DFT results

formula, space group, theory, ab-plane ρ × λ [10⁻¹⁶ Ω m²], c-axis resistivity–mean free path product [10⁻¹⁶ Ω m²]
tetragonal WNb₂Al, "P4/mmm, #123", r²SCAN, 12.20, 19.41
face-centered tetragonal In, -, vdW-DF-C09, 7.489, 7.417